Al<sub>8</sub>N<sub>4</sub>As<sub>3</sub>P (space group Cm, No. 8) by PBEsol => volume 15.1 Å3/atom
ZrTi<sub>2</sub>GeO<sub>8</sub> (space group C222, No. 21), neutral Ti on the Zr site (Ti<sub>Zr</sub>), 72-atom cell by HSE06 => average outward movement of the atoms coordinating the defect site -0.107 Å, max. displacement of host atoms 0.128 Å
Ti3MoC3 (space group Cmcm), (001) surface, 4.3 Å film by HSE12s (remark: doubtful) => E<sub>vac</sub> − E<sub>CBM</sub> 3.65 eV
Al<sub>5</sub>Ge (space group Cmmm, No. 65), neutral Ge on the Al site (Ge<sub>Al</sub>) (site 3 of 3), 36-atom cell, Al-rich by PET-OMAD-S (machine-learned potential) => formation energy -0.03 eV
TaTi2C3 (space group P-3m1) by r2SCAN => unit-cell parameter a 3.100 Å, c lattice constant 7.560 Å, calculated density 8.253 g/cm³, mean NN distance 2.183 Å, minimum atomic pair distance r<sub>min</sub> 2.169 Å
HfFeIr<sub>2</sub>Ni<sub>2</sub>Ga<sub>2</sub> (space group P-4m2, No. 115) by PBEsol => magnetic moment per atom 0.30 μ_B/atom
SrB<sub>2</sub>C<sub>2</sub> (space group I4/mcm, No. 140), Ga substitutional on B (Ga<sub>B</sub>), 1 in 16 by DD-RSH-CAM => calculated largest spacing between adjacent energy levels near the Fermi level 0.790 eV, calculated occupied-unoccupied gap 0.790 eV
TaMo3S3Se5 (space group P3m1) by HSE06 => density of states within about 0.4 eV of the Fermi energy 0.169 states/eV per atom
In<sub>3</sub>B<sub>2</sub>PAs<sub>4</sub> (space group Imm2, No. 44), (100) surface, 3.8 Å film by PBEsol => E<sub>vac</sub> − E<sub>VBM</sub> 4.20 eV
As<sub>4</sub>Se<sub>3</sub> (tetraarsenic triselenide) (space group R-3m, No. 166), Bi substitutional on Se (Bi<sub>Se</sub>) (6-fold site), 1 in 21 by rVV10 => calculated occupied-unoccupied gap 0.000 eV
Ti<sub>6</sub>CSb (space group R-3, No. 148), As substitutional on Sb (As<sub>Sb</sub>), 1 in 4 by HSE06 => substitutional energy -0.30 eV
ZnCdHg<sub>6</sub>Te<sub>8</sub> (space group Pm, No. 6) by SCAN0 (remark: doubtful: it includes the strain energy of another functional's geometry) => excess enthalpy over a mechanical mixture of Pmn21 CdHg<sub>3</sub>Te<sub>4</sub> and Pmn21 ZnHg<sub>3</sub>Te<sub>4</sub> 2.079 meV atom⁻¹